DFT (PBEsol) gives the Σ43 (335)[1-10] symmetric tilt grain boundary in fcc Cu (0 K tensile test along the boundary normal without Poisson contraction, 44-site bicrystal, smallest width 2.5 Å, boundary separation 12 Å, cutoff energy 450 eV, strain referenced to the pristine bicrystal length, tensile positive) (remark: the cell's two boundaries interact) a normal stress σ at a strain of 0% of 0.0 GPa, a normal stress σ at a strain of 3% of 5.7 GPa, a normal stress σ at a strain of 6% of 9.8 GPa, a normal stress σ at a strain of 9% of 13.2 GPa, a normal stress σ at a strain of 12% of 16.0 GPa and a normal stress σ at a strain of 15% of 18.2 GPa.